Computed values

[r2SCAN meta-GGA] AgAl2O2(PO4) [C2/c, No. 15] (remark: has imaginary modes; without LO-TO splitting): maximum zone-center phonon frequency (no LO-TO splitting) = 1133 1/cm
[r2SCAN+U] MgCoMn3O8 [C2/m] (remark: has imaginary modes; without LO-TO splitting): maximum zone-center phonon frequency (no LO-TO splitting) = 628 1/cm
[r2SCAN+rVV10] Zn5Te4Se [P3m1] (remark: without LO-TO splitting): maximum zone-center phonon frequency (no LO-TO splitting) = 231 1/cm
[r2SCAN+rVV10] K2CaThSe4 [P2/m, No. 10] (remark: without LO-TO splitting): maximum zone-center phonon frequency (no LO-TO splitting) = 213 1/cm
[r2SCAN+rVV10] TiSn6F16 [C2/c] (remark: without LO-TO splitting): maximum zone-center phonon frequency (no LO-TO splitting) = 604 1/cm
[r2SCAN meta-GGA] NaMg2(SeO3)2(OH) [Pnma, No. 62] (remark: without LO-TO splitting): maximum zone-center phonon frequency (no LO-TO splitting) = 3804 1/cm
[r2SCAN+rVV10] hafnium(IV) chloride [P2/c, No. 13] (remark: without LO-TO splitting): maximum zone-center phonon frequency (no LO-TO splitting) = 391 1/cm
[r2SCAN+rVV10] ordered Sn0.25Ge0.75Te [Pmn2_1, No. 31] (remark: has imaginary modes; without LO-TO splitting): maximum zone-center phonon frequency (no LO-TO splitting) = 140 1/cm
[r2SCAN+rVV10] ZnIn2Se3S [P1, No. 1] (remark: without LO-TO splitting): maximum zone-center phonon frequency (no LO-TO splitting) = 306 1/cm
[r2SCAN meta-GGA] Zn2GeAs4 [Pnma, No. 62] (remark: without LO-TO splitting): maximum zone-center phonon frequency (no LO-TO splitting) = 287 1/cm
[r2SCAN meta-GGA] ScAlO3 perovskite [Pnma] (remark: without LO-TO splitting): maximum zone-center phonon frequency (no LO-TO splitting) = 728 1/cm
[r2SCAN meta-GGA] Na2NiH6 [Fm-3m, No. 225] (remark: without LO-TO splitting): maximum zone-center phonon frequency (no LO-TO splitting) = 2012 1/cm
[r2SCAN meta-GGA] BiGeSbO6 [P312, No. 149] (remark: without LO-TO splitting): maximum zone-center phonon frequency (no LO-TO splitting) = 694 1/cm
[r2SCAN+rVV10] YI3 [R-3] (remark: without LO-TO splitting): maximum zone-center phonon frequency (no LO-TO splitting) = 192 1/cm
[r2SCAN+U] Cu2InCrO4 [P-3m1, No. 164] (remark: without LO-TO splitting): maximum zone-center phonon frequency (no LO-TO splitting) = 733 1/cm
[r2SCAN+U] cobalt fluorosilicate [R-3, No. 148] (remark: without LO-TO splitting): maximum zone-center phonon frequency (no LO-TO splitting) = 705 1/cm